PBE+D3(BJ) gives WZrS4 (space group P-6m2) a D(E) averaged from about 0.4 eV below to about 0.4 eV above E_F of 0.186 states/eV per atom.

GGA-PBEsol gives Sn substituting for Si in CoNi3Si8 (space group Pm-3m) (1 in 16) a D(E) averaged from about 0.4 eV below to about 0.4 eV above E_F of 0.232 states/eV per atom.

GGA-PBE gives a zirconium-on-hafnium substitution in HfNbN2 (space group P3m1) (1/9 substitution) a D(E) averaged from about 0.4 eV below to about 0.4 eV above E_F of 0.352 states/eV per atom.

GGA-PBE gives a neutral silicon vacancy in Ta3NbSi4C8 (space group I-4m2) (32-atom supercell) a D(E) averaged from about 0.4 eV below to about 0.4 eV above E_F of 0.362 states/eV per atom.

r2SCAN meta-GGA predicts that an yttrium-on-strontium substitution in SrNb3O6 (space group R3m) (1/7 substitution) has a D(E) averaged from about 0.4 eV below to about 0.4 eV above E_F of 0.414 states/eV per atom.

PBEsol+D3(BJ)-ATM predicts that a neutral rhodium-on-molybdenum antisite in MoRh (space group R-3m) (biaxial ε_∥ = -1% in (0001) ({111} in cubic indices), 32 atoms/cell) has a D(E) averaged from about 0.4 eV below to about 0.4 eV above E_F of 0.950 states/eV per atom.

GGA-PBE gives a cobalt-on-indium substitution in iron thioindate (space group Fd-3m) (Co doping level: 25%) a D(E) averaged from about 0.4 eV below to about 0.4 eV above E_F of 0.506 states/eV per atom, a spin polarization P close to the Fermi level of -56.11 %, a total magnetic moment per cell of 7.999 μ_B and a highest spin moment of any atom of 3.298 μ_B.

GGA-PBE predicts that a lead-on-copper substitution in CuHf2Sb3 (space group P-4m2) (1/4 substitution) has a D(E) averaged from about 0.4 eV below to about 0.4 eV above E_F of 0.489 states/eV per atom.

vdW-DF2 gives an antimony-on-tin substitution (next to 1 Ge and 3 Si) in ordered Sn0.5Ge0.25Si0.25 (space group R3m) (Sb doping level: 6.25%) a D(E) averaged from about 0.4 eV below to about 0.4 eV above E_F of 0.156 states/eV per atom.

DFT-LDA predicts that MoVS3Te (space group P3m1) has a D(E) averaged from about 0.4 eV below to about 0.4 eV above E_F of 0.478 states/eV per atom and a highest spin moment of any atom of 0.004 μ_B.

TPSS gives Ti2V2SiGe3 (space group Fmm2) a D(E) averaged from about 0.4 eV below to about 0.4 eV above E_F of 0.668 states/eV per atom.

vdW-DF-C09 predicts that Ti3Co3GeSi2 (space group P31m) has a D(E) averaged from about 0.4 eV below to about 0.4 eV above E_F of 0.727 states/eV per atom.

GGA-PBEsol gives TaNbAsP (space group Imm2) a D(E) averaged from about 0.4 eV below to about 0.4 eV above E_F of 0.238 states/eV per atom.

WC predicts that tungsten digermanide (space group I4/mmm) has a D(E) averaged from about 0.4 eV below to about 0.4 eV above E_F of 0.294 states/eV per atom.

GGA-PBEsol predicts that the neutral chromium self-interstitial in monoclinic Cr5Te8 (26-atom supercell) has a D(E) averaged from about 0.4 eV below to about 0.4 eV above E_F of 0.463 states/eV per atom, a spin polarization P close to the Fermi level of 40.34 %, a total magnetic moment per cell of 33.39 μ_B and a highest spin moment of any atom of 2.993 μ_B.

GGA-PBEsol gives CoNiCuAl (space group I-4m2) a D(E) averaged from about 0.4 eV below to about 0.4 eV above E_F of 1.094 states/eV per atom, a spin polarization P close to the Fermi level of -43.50 % and a highest spin moment of any atom of 0.700 μ_B.

GFN1-xTB (tight binding) gives ZrMoS4 (space group P-6m2) (remark: doubtful: it relaxed to a cell whose proportions differ from the given one's by over 8%) a D(E) averaged from about 0.4 eV below to about 0.4 eV above E_F of 0.203 states/eV per atom, a G_VRH of 20.17 GPa, a Hill-averaged Young's modulus of 53.72 GPa, an elastic constant C11 of 128.0 GPa, an elastic constant C12 of 54.68 GPa and an elastic constant C13 of 17.07 GPa.

r2SCAN+D3(BJ) gives an arsenic-on-selenium substitution (next to 2 Ge and 1 Sn) in ordered Sn0.5Ge0.5Se2 (space group P2/m) (1/16 substitution) a D(E) averaged from about 0.4 eV below to about 0.4 eV above E_F of 0.232 states/eV per atom.

GGA-PBEsol gives a neutral W vacancy (next to 8 Al and 4 Cu) in W2CuAl5 (space group P4/mmm) (32-atom cell) a D(E) averaged from about 0.4 eV below to about 0.4 eV above E_F of 0.233 states/eV per atom.

LDA+SOC gives ZrTe2 (space group P-3m1) (under -0.75% of biaxial strain in the (0001) plane) a D(E) averaged from about 0.4 eV below to about 0.4 eV above E_F of 0.388 states/eV per atom.

PBE+D3(BJ) gives CsKBi2O6 (space group Fm-3m) a D(E) averaged from about 0.4 eV below to about 0.4 eV above E_F of 0.474 states/eV per atom, a G_VRH of 63.24 GPa, a Hill-averaged Young's modulus of 148.9 GPa, a maximum zone-centre phonon frequency ω_max of the modelled cell of 534.0 1/cm, a Hill-averaged Poisson ratio of 0.177 and an aggregate compressional wave velocity V_P of 4.857 km s⁻¹.

GGA-PBE gives Os (space group P63/mmc) a D(E) averaged from about 0.4 eV below to about 0.4 eV above E_F of 0.603 states/eV per atom.

r2SCAN meta-GGA predicts that ordered Zr0.25Ti0.75N (space group Pm-3m) has a D(E) averaged from about 0.4 eV below to about 0.4 eV above E_F of 0.421 states/eV per atom.

GGA-PBEsol gives a neutral zirconium vacancy in ordered Zr0.2Ti0.8N (space group R-3m) (40-atom supercell) a D(E) averaged from about 0.4 eV below to about 0.4 eV above E_F of 0.369 states/eV per atom.